DFT results

PuPt [Cmcm] was studied in HSE, where its density of states within about 0.4 eV of the Fermi level equals 0.503 states/eV per atom, its spin polarisation near the Fermi level equals 19.70 % and its largest spin moment on one atom equals 4.824 μB.